DFT results

the reactant complex of the gas-phase ligand exchange HfH3I + BH3 → HfH4 + BH2I (singlet) was studied in ωB97X-D3(BJ), where its Hf-I internuclear distance for the bond broken in going from reactants to products equals 2.66 Å, its Mayer bond order of the Hf–I bond broken in the reaction equals 1.19, its B-H internuclear distance for the bond broken in going from reactants to products equals 1.26 Å, its Mayer bond order of the B–H bond broken in the reaction equals 0.64, its r_Hf–H (bond formed during the reaction) equals 2.08 Å and its Mayer bond order (MBO) of the Hf–H bond created during the reaction equals 0.33.
Within ωB97X-D3(BJ), the reactant complex of the gas-phase abstraction HfI4 + GeH3 → HfI3 + GeH3I (doublet) is found to have a Hf-I internuclear distance for the bond broken in going from reactants to products of 2.66 Å, a Mayer bond order of the Hf–I bond broken in the reaction of 1.17, a r_Ge–I (bond formed during the reaction) of 3.47 Å and a Mayer bond order (MBO) of the Ge–I bond created during the reaction of 0.09.